* BiAg2Li4Sb (P-4m2), 1/1 superlattice: DFT (PBEsol) volume 18 Å³/atom